DFT results

wolframite-type TaScO4, +3% [001] uniaxial strain, lateral dimensions fixed / r2SCAN / ⟨d_NN⟩ 1.974 Å / smallest first-neighbour distance of oxygen 1.906 Å / maximum first-shell bond length around oxygen 2.179 Å